Q: What does r2SCAN-L give for AgSeSTaO7 (Ama2) (remark: doubtful: it includes the strain energy of another functional's geometry)?
A: The ΔH_mix relative to AgSe2TaO7 (Cmcm) and AgS2TaO7 (Cmcm) is 2.686 meV atom⁻¹.

Task: estimate the HSE12 result for ordered In0.25Al0.75Sb(010) (Cm) (film thickness 8.9 Å).
Answer: ionisation energy 5.33 eV

Task: estimate the DFT (PBEsol) result for Ti5NbC2As2 (Amm2).
Answer: formation energy per atom -0.95 eV atom⁻¹

Q: What does HSE06 hybrid DFT give for a Co-on-Ru substitution (CoRu) in TiRu2Ni2Al3 (Amm2) (25% Co doping) (remark: doubtful: the k-mesh, or the interpolation on it, may be too coarse)?
A: The electronic density of states near the Fermi level (within about 0.4 eV) is 0.306 states/eV per atom.

Q: What does DFT (PBEsol) give for Bi substituting for In (site 2 of 2) in InSb-IV (Cmcm) (1 in 12)?
A: The electronic density of states near the Fermi level (within about 0.4 eV) is 0.394 states/eV per atom.

Task: estimate the rVV10 result for a sheet of AgGaP2S6 (C2) (2 layers).
Answer: energy of cleavage 0.35 J m-2

Task: estimate the HSE06 hybrid DFT result for Pd10SeS (P-1) (remark: doubtful: the cell and its end members may not have kept one structure).
Answer: ΔH_mix relative to Pd5Se (C2/m) and Pd5S (C2/m) 1.293 meV atom⁻¹

Q: What does r2SCAN meta-GGA give for HfNiSi2(100) (P4/nmm) (film thickness 3.7 Å)?
A: The average nearest-neighbour interatomic distance is 2.304 angstrom, the film thickness measured between the outermost atomic centers is 2.721 angstrom and the smallest interatomic separation is 2.171 angstrom.

Task: estimate the PET-OMat-S (machine-learned potential) result for RuCo2Ni (R3m).
Answer: Hill-averaged shear modulus GH 106.1 GPa, VRH Young's modulus 271.2 GPa, second-order elastic constant C11 384.1 GPa, second-order elastic constant C12 147.4 GPa, second-order elastic constant C13 99.62 GPa and second-order elastic constant C33 376.1 GPa

Task: estimate the BEEF-vdW result for a P-on-C substitution (PC) (next to 4 Ge) in Ge6Si5C3 (Cm) (1 out of 6) (remark: doubtful: it includes the strain energy of another functional's geometry).
Answer: substitutional energy -1.28 eV

Task: estimate the r2SCAN+rVV10 result for a Sb-on-Te substitution (Sb_Te) (next to 2 Nb and 1 V) in a sheet of Nb3VTe8 (12.5% Sb doping) (remark: not the ground state; doubtful).
Answer: vacuum work function 4.88 eV

Q: What does PBEsol+DMFT give for a Pt-on-Fe substitution (PtFe) (site 1 of 3) in Fe7Co (I4/mmm) (1 out of 28)?
A: The largest lasting magnetic moment of any d shell in the paramagnetic regime is 1.980 μ_B and the max. d-shell μ_inst is 2.441 μ_B.